crystal  space group  system  method  remark  result
diamond cubic Si  Fd-3m  Sn on Si's site next to interstitial C, net spin 0 μB at charge 0 and 1 μB at charge -1  HISS  this method missed its lab check  transition level ε(0/−) measured from the VBM 1.30 eV; transition level ε(0/−) measured down from the CBM 0.12 eV
Ru grain boundary diffusion along the Σ9 (221)[1-10] symmetric tilt boundary in fcc Ir  -  -  DFT-r2SCAN  this method missed its lab check  Em of the Ru–vacancy complex on Ir sites, ∥ [1-10] 1.62 eV; Em of the Ru–vacancy complex on Ir sites, ∥ [11-4] 1.77 eV
wurtzite AlN with Zn on 8.33% of the cation sites and Hf on 8.33% of the cation sites  -  (0001) film at -2% biaxial strain, one quasi-random Al40Zn4Hf4N48 cell, uniform polarization reversal through the layered hexagonal structure  DFT (LDA)  the same calculation in r2SCAN+rVV10 missed its lab check; real films switch at far lower fields  intrinsic coercive field from the maximum slope of the switching path, forward 39.4 MV/cm; Ec,int from the path's maximum slope, backward direction 39.2 MV/cm
an O vacancy with added NH near the interface of amorphous SiO2 on amorphous InGaZnO4  -  6.4 Å into the amorphous InGaZnO4 from interface 1  DFT-HSE06  one site in one model; the passivant doesn't stay bonded at the defect; this method missed its lab check  isotropic hyperfine coupling constant A_iso of the 14N nucleus with the most spin density, charge state +5 47.5 MHz
the intermediate in the aqueous cleavage of the Zr-N bond of ZrF3-NH2 (a cluster model of the oxidised surface of a nitride of Zr) by F⁻  -  3 further explicit waters, etchant at 1 mol/L, a path on which the metal first binds the new group; at this point: with the bond whole and a new group other than water on the metal  ωB97M-V/SMD//B3LYP-D4  -  Wiberg bond order (WBO) of the zirconium–nitrogen bond to the leaving group 0.30; central Zr atomic charge (IAO) 1.79 e; IAO-derived partial atomic charge on the N being displaced -0.81 e; Zr-O WBO (newly formed bond) 0.94
Nb  Im-3m  F migration by the interstitial mechanism, under 1 bar of F2, as if the solution stayed dilute and no compound formed  PBEsol + harmonic transition-state theory on rescaled r2SCAN geometries and vibrations  not checked against measurements; beyond the dilute limit, so only a formal value  log10 permeability in atoms/(m·s) at 100 °C 33.7; log10 permeability in atoms/(m·s) at 400 °C 26.7; log10 permeability in atoms/(m·s) at 800 °C 23.5
amorphous In-Zn oxide (In:Zn = 1:1)  -  Zn atom (bonded to 4 O; 3.29 Å from the defect) (the lower in coupling of 2 such) at an O vacancy with one H 2.0 Å away (charge -1; as H on metal; the missing O was bonded to 1 In and 3 Zn; the metals nearest to the vacant site are In at 1.6 Å, Zn at 1.9 Å, Zn at 2.1 Å, Zn at 2.6 Å and Zn at 3.3 Å)  DFT-r2SCAN  such values missed their lab check; a learned potential made the glass; it may ionize in a larger cell; metals trap two of the electrons, and in HSE06 such forms are almost never as stable as charge +1  C_Q(⁶⁷Zn) 18.4 MHz; asymmetry parameter η of the electric field gradient tensor 0.70
aqueous acid etch step on an oxidized Hf nitride surface (cluster Hf(OH)3-NH2, Hf-N bond hydrolyzed with H3O⁺)  -  microsolvated by 3 additional H2O, c(etchant) = 1 mol/L, bond hydrolysis  r2SCAN-D4/SMD//B3LYP-D4  this method missed its lab check; the metal has fewer neighbors than in many solids, so may react far more easily than its film; the metal may hold too few waters; ωB97M-V's barriers on metals are below measured ones  largest free energy barrier at 25 °C measured from the reactants or any preceding minimum 43.6 kJ mol⁻¹; log10(k_Eyring/s⁻¹) per bond at 25 °C with 1 mol/L etchant 5.2
CsCl-type IrAl(110) / 4 atomic planes of rock-salt TiN(001) / CsCl-type IrAl(110) junction  -  stacking sequence from the bottom, 7:10:7 surface-cell match, coherency strain at most 0.6%, relative azimuthal rotation of close-packed rows between neighbours 9° then 9°  r2SCAN + Landauer transport  this method missed its lab check on sharp joins of pure metals; an idealized interface  ASR (area-specific resistance) 13.7 fΩ m²; mean electron reflectivity 80.8 %; Landauer conductance per unit cross-sectional area 0.05886 ×10¹⁵ S/m²
bare TiN(100)  -  one impact of a neutral 50 eV Ar atom, incident along the normal, on a line that passes 1.08 Å from N at the top and 1.12 Å from Ti 0.2 Å below the top, slab at 0 K, depths below the host's highest atom, negative above it  r2SCAN molecular dynamics  one trajectory, not a mean  increase in potential energy at t = 361.9 fs 14.80 eV
monoclinic HfO2  #14  magnesium in an interstitial position, defect charge of +2  PBEsol (partly with r2SCAN force constants) + T-matrix  not checked against measurements; the defect's scattering is probably a little low; a charged defect's resonance can depend on the cell's size; the host's anharmonic force constants fit less well than usual  lowest frequency of resonant phonon scattering, identified from phase shifts, sharp or broad 2.6 THz
Co1 Si2 (597)  -  fluorite structure, unreconstructed, vicinal to (111), terraces terminated by a complete Si-Co-Si trilayer, third most stable edge termination in PBEsol at mid-range chemical potentials, lowest-coordinated atom 4-fold Co, Si deficit of 1 per period relative to bulk plus terraces  RPBE on rescaled PBEsol geometries  not checked against measurements  specific surface energy (chemical potentials midway between the pure elements' limits) 1.6 J/m2
Si-site Ta at the symmetric tilt grain boundary with (114) boundary plane and [1-10] tilt axis in C11b WSi2  -  solute on the most highly compressed Si site, 0.82 nm² of boundary per solute atom  DFT-r2SCAN  not checked against measurements  segregation energy relative to a substitutional site in bulk WSi2 (negative = favorable segregation) -1.02 eV
(100)-oriented Si0.5Ge0.5 with a bare surface (tilted dimers, p(2×2) superstructure)  -  Cl atom (bonded to Si of the surface) of reacted SiH2Cl2 (split into ClH2Si (on Ge) and Cl (on Si)), 0.82 nm⁻² coverage  PBEsol ΔSCF on r2SCAN+rVV10 geometries  its lab check passed, but had no case like this; one random arrangement of the alloy; other products may be lower  Cl 2p3/2 core-level binding energy (CLBE, from the surface's pre-adsorption vacuum level, aligned to one measured peak) 203.87 eV
W(CO)6(g) → W(s) + 6 CO(g)  -  -  CCSD(T) with measured sublimation enthalpies  -  reaction enthalpy ΔH at T = 298 K 2.73 eV
α-quartz SiO2  #154  silicon vacancy defect adjacent to hydrogen in an interstitial position, M_tot = 1 μ_B at q = -2, M_tot = 0 μ_B at q = -3, metastable state at q = -3  DD-r2SCAN  one charge is never the lowest (negative U); an unsure charge correction; one vibration describes it poorly; such values missed their lab check  dimensionless Huang–Rhys coupling constant S for the defect relaxing in charge state -2 from its charge -3 geometry 40; effective vibrational energy ħΩ of the charge -2 state along the -2/-3 configuration coordinate 43 meV; dimensionless Huang–Rhys coupling constant S for the defect relaxing in charge state -3 from its charge -2 geometry 110; effective vibrational energy ħΩ of the charge -3 state along the -2/-3 configuration coordinate 22 meV